First-principles data

HgIn$_2$As$_2$Br$_2$ (space group C2) by PBE → effective mass of electrons 0.29 mₑ